compound & method & remark & energy of the substitutional In above the most stable state of In there [eV] & energy of the pair of substitutional In and a vacancy on Cu sites above the most stable state of In there [eV] \\
\hline
diffusion of indium along the Σ3 (111)[1$\bar{1}$0] symmetrical tilt grain boundary in face-centered cubic copper & DFT (r2SCAN) & this method missed its lab check & 0.00 & 0.86 \\